DFT results

When SrIr2O6 in No. 162 (+2.25% uniaxial strain along [0001], other dimensions held) is calculated with r2SCAN meta-GGA, the density of states within about 0.2 eV of the Fermi energy is 0.563 states/eV per atom, the spin polarisation near the Fermi level is 44.26 %, the maximum local spin moment is 0.602 μB, the E(ε) − E(0) is 1.691 meV per atom and the uniaxial stress (+ tensile, − compressive) is 1.997 GPa.
We ran r2SCAN meta-GGA on Sr3GeO in No. 62 (at 4 GPa) and found that its median optical excitation energy is 2.577 eV.
We ran GGA-PBEsol on MgS2O7 in P-1 and found that its formation energy per atom is -1.79 eV per atom.
We ran DFT-LDA on FeIr4 in No. 12 and found that its magnetic moment per atom is 0.00 Bohr magnetons per atom.
We ran N12-SX on CaPt2GaSi in P4/nmm and found that its calculated electronic band gap is 0.00 eV.
When ZrSe3 in No. 11 (+0.8% uniaxial strain along [001]) is calculated with r²SCAN+D3(BJ), the E(ε) − E(0) is 0.170 meV per atom and the uniaxial stress (+ tensile, − compressive) is 0.337 GPa.
When Li4In2Al2Se3S5 in P1 is calculated with GGA-PBEsol (remark: doubtful), the mh* (harmonic average over directions) is 0.673 m₀.
We ran MACE-MPA-0 (machine-learned potential) on Pd5AuSn4 in No. 71 and found that its lowest optical-branch frequency at the BZ center (negative for an imaginary mode) is 31.95 cm^-1.